Crystal	Space group	Method	Formation energy per atom [eV per atom]
rhombohedral MgMnN$_5$W$_3$	No. 160	r2SCAN meta-GGA	-0.71
K2Pd3HfSe6	R-3m	r2SCAN meta-GGA	-0.97
monoclinic Te$_3$V$_2$	No. 12	r²SCAN+rVV10	-0.54
orthorhombic CuRb$_2$Se$_4$V	No. 70	r²SCAN+rVV10	-1.06